First-principles data

## NSO₃F₃ [P1, triclinic]
r2SCAN+D4 results
calculated bandgap: 3.53 eV

## Hf₂NiCu [P2₁/m, monoclinic], ISPIN = 1
PBE results
calculated bandgap: 0.00 eV

## Na₂MnTeO₆ [R3, rhombohedral]
r2SCAN results
mean atomic volume: 11.9 Å3/atom

## glauberite sodium calcium sulfate
r2SCAN0 results
E_f: -2.20 eV atom⁻¹

## Fe₃GaH [Pm-3m, cubic]
r2SCAN results
mass density: 7.80 g/cm^3
cohesive energy: 3.92 eV atom⁻¹
total DOS at the Fermi energy: 0.37 per eV per atom

## Y₃Cu₃O₈ [Cm, monoclinic]
r2SCAN results
maximum local magnetic moment: 0.56 Bohr magnetons
net magnetization: 0.00 T
unsigned degree of spin polarisation at EF: 100 %

## caesium oxide [Fm-3m, cubic]
r2SCAN results
net magnetic moment μ: 0.00 μ_B/atom

## BeFeF4 [I-4]
r2SCAN+U results
calculated smallest direct gap: 3.31 eV

## germanium(IV) iodide [I-43m, cubic]
HSE06 results
calculated smallest direct gap: 1.96 eV

## NaBeP [P4/nmm, tetragonal]
r2SCAN, of the electrons alone, at long wavelengths results
n: 2.580
optical anisotropy Δn: 0.289

## KNaNi₂O₄ [Cmcm, orthorhombic]
r2SCAN+U results
mean atomic volume: 10.8 Å3/atom

## Th₇Ni₃As₁₄ [Imm2, orthorhombic]
r2SCAN results
mean atomic volume: 22.0 Å3/atom